Compound & Space group & Case & Functional & z$_{max}$ − z$_{min}$ of the non-H nuclei in the slab [Å] & Minimum interatomic distance excluding H atoms [Å] \\
\hline
zincblende SiGe (110) & - & 5.9 Å film, hydrogen-capped & DFT-PBE & 3.903 & 2.410 \\
c-silicon (001) & - & 10.9 Å film, hydrogen-capped & DFT-PBEsol & 9.456 & 2.341 \\
R8 Ge & R-3 & (11-20) surface, 12.3 Å film, hydrogen-capped & DFT-PBEsol & 11.77 & 2.408 \\